Compound, Case, Functional, Remark, Result
N/Rh(111) penetration TS, "the most weakly bound atom of an adsorbed layer of 5.3 N atoms/nm² (3 per cell), with the others left on the surface, between its most stable site on the surface and that up to 2.15 Å deep", rev-vdW-DF2, -, vibrational frequency of N in the fixed host (lower of two modes across the path) 552 cm⁻¹; vibrational frequency of N in the fixed host (higher of two modes across the path) 805 cm⁻¹
N(ads) on the Mo (110) facet, "the most weakly bound atom of an adsorbed layer of 5.3 N atoms/nm² (3 per cell), with the others left on the surface, most stable site", rev-vdW-DF2, -, vibrational frequency of N in the fixed host (lowest of three modes) 339 cm⁻¹; vibrational frequency of N in the fixed host (middle of three modes) 487 cm⁻¹; vibrational frequency of N in the fixed host (highest of three modes) 574 cm⁻¹
subsurface interstitial N under the Al-terminated RuAl(100) surface, "1.4 N atoms/nm², most stable site up to 2.15 Å deep", rev-vdW-DF2, -, vibrational frequency of N in the fixed host (lowest of three modes) 550 cm⁻¹; vibrational frequency of N in the fixed host (middle of three modes) 555 cm⁻¹; vibrational frequency of N in the fixed host (highest of three modes) 641 cm⁻¹
subsurface interstitial N under the Si-terminated hexagonal MoSi2(10-11) surface, "1.4 N atoms/nm², most stable site 2.15 to 4.3 Å deep", rev-vdW-DF2, -, vibrational frequency of N in the fixed host (lowest of three modes) 425 cm⁻¹; vibrational frequency of N in the fixed host (middle of three modes) 633 cm⁻¹; vibrational frequency of N in the fixed host (highest of three modes) 774 cm⁻¹
subsurface nitrogen occupying an interstitial position in Al-terminated theta-CuAl2(001), "the most weakly bound atom of an adsorbed layer of 5.5 N atoms/nm² (4 per cell), with the others left on the surface, most stable site 2.15 to 4.3 Å deep", rev-vdW-DF2, -, vibrational frequency of N in the fixed host (lowest of three modes) 513 cm⁻¹; vibrational frequency of N in the fixed host (middle of three modes) 519 cm⁻¹; vibrational frequency of N in the fixed host (highest of three modes) 542 cm⁻¹
subsurface interstitial N under the Si-terminated C54-TiSi2(111) surface, "axes a < b < c, the most weakly bound atom of an adsorbed layer of 4.4 N atoms/nm² (3 per cell), with the others left on the surface, most stable site up to 2.15 Å deep", rev-vdW-DF2, the clean surface is partly reconstructed, vibrational frequency of N in the fixed host (lowest of three modes) 321 cm⁻¹; vibrational frequency of N in the fixed host (middle of three modes) 488 cm⁻¹; vibrational frequency of N in the fixed host (highest of three modes) 673 cm⁻¹
additional N atom in a-Ti42Si8N50, "in one cell, at the most stable site, with nearby atoms Ti 2.00, Ti 2.02, Ti 2.05, Ti 2.12 Å away", r2SCAN, "a most stable site has a host atom moved to another place, and a lower one may have been missed; a learned potential made the glass", vibrational frequency of N in the fixed host (lowest of three modes) 380 cm⁻¹; vibrational frequency of N in the fixed host (middle of three modes) 507 cm⁻¹; vibrational frequency of N in the fixed host (highest of three modes) 540 cm⁻¹
N adsorbed on Si-terminated NiSi2(111), "2.0 N atoms/nm², most stable site", rev-vdW-DF2, -, vibrational frequency of N in the fixed host (lowest of three modes) 303 cm⁻¹; vibrational frequency of N in the fixed host (middle of three modes) 466 cm⁻¹; vibrational frequency of N in the fixed host (highest of three modes) 654 cm⁻¹